Simulation summary

We ran r²SCAN with spin–orbit coupling on C8H8Cl2N4Zn in Ccce and found that its hole-band spin splitting is 0.00 meV, its linear-in-k valence-band spin-splitting parameter is 0.00 eV Å, its conduction-band spin splitting is 0.00 meV and its linear spin-splitting coefficient of the conduction band is 0.00 eV Å.

We ran r²SCAN with spin–orbit coupling on rhombohedral Ba4CeS6 in R-3c, no. 167 and found that its hole-band spin splitting is 0.00 meV, its linear-in-k valence-band spin-splitting parameter is 0.00 eV Å, its conduction-band spin splitting is 0.00 meV and its linear spin-splitting coefficient of the conduction band is 0.00 eV Å.

When monoclinic C2H10GaN in C2/c, no. 15 is calculated with r²SCAN with spin–orbit coupling, the hole-band spin splitting is 0.00 meV, the linear-in-k valence-band spin-splitting parameter is 0.00 eV Å, the conduction-band spin splitting is 0.00 meV and the linear spin-splitting coefficient of the conduction band is 0.00 eV Å.

We ran r²SCAN with spin–orbit coupling on orthorhombic In3AsSe3 in Pmn2_1, no. 31 and found that its hole-band spin splitting is 1 meV, its conduction-band spin splitting is 0.00 meV and its linear spin-splitting coefficient of the conduction band is 0.05 eV Å.

We ran r²SCAN with spin–orbit coupling on monoclinic CaThBr6 in C2/m, no. 12 and found that its hole-band spin splitting is 0.00 meV, its linear-in-k valence-band spin-splitting parameter is 0.00 eV Å, its conduction-band spin splitting is 0.00 meV and its linear spin-splitting coefficient of the conduction band is 0.00 eV Å.

When CsI2 in I4/mmm is calculated with r²SCAN with spin–orbit coupling, the hole-band spin splitting is 0.00 meV, the linear-in-k valence-band spin-splitting parameter is 0.00 eV Å, the conduction-band spin splitting is 0.00 meV and the linear spin-splitting coefficient of the conduction band is 0.00 eV Å.

When cubic La3Y2Ga3O12 in Ia-3d, no. 230 is calculated with r²SCAN with spin–orbit coupling, the hole-band spin splitting is 0.00 meV, the linear-in-k valence-band spin-splitting parameter is 0.00 eV Å, the conduction-band spin splitting is 0.00 meV and the linear spin-splitting coefficient of the conduction band is 0.00 eV Å.

When In3OCl7 in P3m1 is calculated with r²SCAN with spin–orbit coupling, the hole-band spin splitting is 2 meV and the conduction-band spin splitting is 0.00 meV.

We ran r²SCAN with spin–orbit coupling on CaGa2I8 in C2/m and found that its hole-band spin splitting is 0.00 meV, its linear-in-k valence-band spin-splitting parameter is 0.00 eV Å, its conduction-band spin splitting is 0.00 meV and its linear spin-splitting coefficient of the conduction band is 0.00 eV Å.

We ran r²SCAN with spin–orbit coupling on cubic NaIrPbH6 in F-43m, no. 216 and found that its hole-band spin splitting is 76 meV, its conduction-band spin splitting is 36 meV and its linear spin-splitting coefficient of the conduction band is 0.50 eV Å.

When tetragonal Ba3SrF8 in I4/mmm, no. 139 is calculated with r²SCAN with spin–orbit coupling, the hole-band spin splitting is 0.00 meV, the linear-in-k valence-band spin-splitting parameter is 0.00 eV Å, the conduction-band spin splitting is 0.00 meV and the linear spin-splitting coefficient of the conduction band is 0.00 eV Å.

We ran r²SCAN with spin–orbit coupling on monoclinic Ca4Ta2O9 in P2_1/c, no. 14 and found that its hole-band spin splitting is 0.00 meV, its linear-in-k valence-band spin-splitting parameter is 0.00 eV Å, its conduction-band spin splitting is 0.00 meV and its linear spin-splitting coefficient of the conduction band is 0.00 eV Å.

We ran r²SCAN with spin–orbit coupling on trigonal Rb3Pb2SnCl9 in P-3m1, no. 164 and found that its hole-band spin splitting is 0.00 meV, its linear-in-k valence-band spin-splitting parameter is 0.00 eV Å, its split-off gap in the conduction band is 1.36 eV, its conduction-band spin splitting is 0.00 meV and its linear spin-splitting coefficient of the conduction band is 0.00 eV Å.

We ran r²SCAN with spin–orbit coupling on trigonal Ba3SrRe2N6 in P-3m1, no. 164 and found that its hole-band spin splitting is 0.00 meV, its linear-in-k valence-band spin-splitting parameter is 0.00 eV Å, its conduction-band spin splitting is 0.00 meV and its linear spin-splitting coefficient of the conduction band is 0.00 eV Å.

When monoclinic Li2S5O16 in C2/c, no. 15 is calculated with r²SCAN with spin–orbit coupling, the hole-band spin splitting is 0.00 meV, the linear-in-k valence-band spin-splitting parameter is 0.00 eV Å, the conduction-band spin splitting is 0.00 meV and the linear spin-splitting coefficient of the conduction band is 0.00 eV Å.

When trigonal YCu2ScO4 in P-3m1, no. 164 is calculated with r²SCAN with spin–orbit coupling, the hole-band spin splitting is 0.00 meV, the linear-in-k valence-band spin-splitting parameter is 0.00 eV Å, the conduction-band spin splitting is 0.00 meV and the linear spin-splitting coefficient of the conduction band is 0.00 eV Å.

We ran r²SCAN with spin–orbit coupling on monoclinic CaGeBr4 in C2, no. 5 and found that its hole-band spin splitting is 11 meV, its conduction-band spin splitting is 5 meV and its linear spin-splitting coefficient of the conduction band is 0.12 eV Å.

We ran r²SCAN with spin–orbit coupling on orthorhombic NaAgPbCl4 in Imma, no. 74 and found that its hole-band spin splitting is 0.00 meV, its linear-in-k valence-band spin-splitting parameter is 0.00 eV Å, its conduction-band spin splitting is 0.00 meV and its linear spin-splitting coefficient of the conduction band is 0.00 eV Å.

When monoclinic C9H12N4O2S in C2/m, no. 12 is calculated with r²SCAN with spin–orbit coupling, the hole-band spin splitting is 0.00 meV, the linear-in-k valence-band spin-splitting parameter is 0.00 eV Å, the conduction-band spin splitting is 0.00 meV and the linear spin-splitting coefficient of the conduction band is 0.00 eV Å.

When orthorhombic K2PtCl3F in Amm2, no. 38 is calculated with r²SCAN with spin–orbit coupling, the hole-band spin splitting is 19 meV, the conduction-band spin splitting is 0.00 meV and the linear spin-splitting coefficient of the conduction band is 0.06 eV Å.

We ran r²SCAN with spin–orbit coupling on monoclinic Ca2ZnN2 in C2/m, no. 12 and found that its hole-band spin splitting is 0.00 meV, its linear-in-k valence-band spin-splitting parameter is 0.00 eV Å, its conduction-band spin splitting is 0.00 meV and its linear spin-splitting coefficient of the conduction band is 0.00 eV Å.

We ran r²SCAN with spin–orbit coupling on trigonal LiBaCoH6 in P312, no. 149 and found that its hole-band spin splitting is 100 meV, its conduction-band spin splitting is 9 meV and its linear spin-splitting coefficient of the conduction band is 0.09 eV Å.

When monoclinic NaSr2NpO6 in P2_1/c, no. 14 is calculated with r²SCAN with spin–orbit coupling, the hole-band spin splitting is 0.00 meV, the linear-in-k valence-band spin-splitting parameter is 0.00 eV Å, the conduction-band spin splitting is 0.00 meV and the linear spin-splitting coefficient of the conduction band is 0.00 eV Å.

We ran r²SCAN with spin–orbit coupling on triclinic PbZnSn2Cl8 in P-1, no. 2 and found that its hole-band spin splitting is 0.00 meV, its linear-in-k valence-band spin-splitting parameter is 0.00 eV Å, its conduction-band spin splitting is 0.00 meV and its linear spin-splitting coefficient of the conduction band is 0.00 eV Å.